Formula & Theory & Remark & Result \\
\hline
ReSi gate electrode on a-Al$_{2}$O$_{3}$ & r2SCAN meta-GGA & a learned potential made the glass; this method failed a lab check: effective work function on HfO₂ & eWF 4.07 eV \\
Re3Y on amorphous HfO2 & r2SCAN meta-GGA & a learned potential made the glass; this method failed a lab check: effective work function on HfO₂ & eWF 3.50 eV \\
Bi3Y on amorphous HfO2 & r2SCAN meta-GGA & a learned potential made the glass; this method failed a lab check: effective work function on HfO₂ & eWF 3.74 eV \\
Ti$_{3}$Ag gate electrode on a-ZrO$_{2}$ & r2SCAN meta-GGA & a learned potential made the glass; this method failed a lab check: effective work function on HfO₂ & eWF 3.72 eV \\
Mo$_{3}$Nb gate electrode on a-HfO$_{2}$ & r2SCAN meta-GGA & a learned potential made the glass; this method failed a lab check: effective work function on HfO₂ & eWF 3.85 eV \\
Mn3Ba on amorphous Al2O3 & r2SCAN meta-GGA & a learned potential made the glass; this method failed a lab check: effective work function on HfO₂ & eWF 3.30 eV \\
InPt gate electrode on a-ZrO$_{2}$ & r2SCAN meta-GGA & a learned potential made the glass; this method failed a lab check: effective work function on HfO₂ & eWF 4.25 eV \\
Ta$_{3}$Os gate electrode on a-Al$_{2}$O$_{3}$ & r2SCAN meta-GGA & a learned potential made the glass; this method failed a lab check: effective work function on HfO₂ & eWF 3.93 eV \\
Sb$_{3}$Ni gate electrode on a-ZrO$_{2}$ & r2SCAN meta-GGA & a learned potential made the glass; this method failed a lab check: effective work function on HfO₂ & eWF 4.70 eV \\
In3Sn on amorphous Al2O3 & r2SCAN meta-GGA & a learned potential made the glass; this method failed a lab check: effective work function on HfO₂ & eWF 3.95 eV \\
Ti$_{3}$Cu gate electrode on a-HfSiO$_{4}$ & r2SCAN meta-GGA & a learned potential made the glass; this method failed a lab check: effective work function on HfO₂ & eWF 3.92 eV \\
MoPt gate electrode on a-SiO$_{2}$ & r2SCAN meta-GGA & a learned potential made the glass & eWF 4.58 eV; electrode work function (WF) after interface cleavage 4.59 eV; unrelaxed W$_{sep}$ 0.990 J m-2 \\
Cd3Ti on amorphous ZrO2 & r2SCAN meta-GGA & a learned potential made the glass; this method failed a lab check: effective work function on HfO₂ & eWF 3.84 eV \\
Cr gate electrode on a-ZrO$_{2}$ & r2SCAN meta-GGA & a learned potential made the glass; this method failed a lab check: effective work function on HfO₂ & eWF 4.08 eV \\
CoRe gate electrode on a-Al$_{2}$O$_{3}$ & r2SCAN meta-GGA & a learned potential made the glass; this method failed a lab check: effective work function on HfO₂ & eWF 4.43 eV \\
Au$_{3}$Si gate electrode on a-ZrO$_{2}$ & r2SCAN meta-GGA & a learned potential made the glass; this method failed a lab check: effective work function on HfO₂ & eWF 4.32 eV \\
Sb3Ta on amorphous ZrO2 & r2SCAN meta-GGA & a learned potential made the glass; this method failed a lab check: effective work function on HfO₂ & eWF 4.53 eV \\
MoPt gate electrode on a-HfO$_{2}$ & r2SCAN meta-GGA & a learned potential made the glass; this method failed a lab check: effective work function on HfO₂ & eWF 4.25 eV \\
Ti$_{3}$Cd gate electrode on a-ZrO$_{2}$ & r2SCAN meta-GGA & a learned potential made the glass; this method failed a lab check: effective work function on HfO₂ & eWF 3.70 eV \\
BeRu on amorphous HfO2 & r2SCAN meta-GGA & a learned potential made the glass; this method failed a lab check: effective work function on HfO₂ & eWF 4.16 eV \\
Ni$_{3}$Al gate electrode on a-HfO$_{2}$ & r2SCAN meta-GGA & a learned potential made the glass; this method failed a lab check: effective work function on HfO₂ & eWF 4.02 eV \\
RhTi gate electrode on a-Al$_{2}$O$_{3}$ & r2SCAN meta-GGA & a learned potential made the glass; this method failed a lab check: effective work function on HfO₂ & eWF 3.91 eV \\
Ta$_{3}$W gate electrode on a-SiO$_{2}$ & r2SCAN meta-GGA & a learned potential made the glass & eWF 4.15 eV; electrode work function (WF) after interface cleavage 3.90 eV; unrelaxed W$_{sep}$ 2.74 J m-2 \\
Ti3Pt on amorphous HfSiO4 & r2SCAN meta-GGA & a learned potential made the glass; this method failed a lab check: effective work function on HfO₂ & eWF 3.98 eV \\
NbSi on amorphous Al2O3 & r2SCAN meta-GGA & a learned potential made the glass; this method failed a lab check: effective work function on HfO₂ & eWF 4.11 eV \\
Au3Zn on amorphous SiO2 & r2SCAN meta-GGA & a learned potential made the glass & eWF 4.42 eV; electrode work function (WF) after interface cleavage 4.73 eV; unrelaxed W$_{sep}$ 0.178 J m-2 \\
Ir$_{3}$Hf gate electrode on a-HfSiO$_{4}$ & r2SCAN meta-GGA & a learned potential made the glass; this method failed a lab check: effective work function on HfO₂ & eWF 4.41 eV \\
Ir$_{3}$Hf gate electrode on a-SiO$_{2}$ & r2SCAN meta-GGA & a learned potential made the glass & eWF 4.32 eV; electrode work function (WF) after interface cleavage 4.04 eV; unrelaxed W$_{sep}$ 1.65 J m-2 \\
HfSr gate electrode on a-HfO$_{2}$ & r2SCAN meta-GGA & a learned potential made the glass; this method failed a lab check: effective work function on HfO₂ & eWF 3.32 eV \\
Fe$_{3}$Tc gate electrode on a-ZrO$_{2}$ & r2SCAN meta-GGA & a learned potential made the glass; this method failed a lab check: effective work function on HfO₂ & eWF 4.36 eV \\
Re$_{3}$Hf gate electrode on a-Al$_{2}$O$_{3}$ & r2SCAN meta-GGA & a learned potential made the glass; this method failed a lab check: effective work function on HfO₂ & eWF 3.95 eV \\
Mg$_{3}$Ta gate electrode on a-HfO$_{2}$ & r2SCAN meta-GGA & a learned potential made the glass; this method failed a lab check: effective work function on HfO₂ & eWF 3.26 eV \\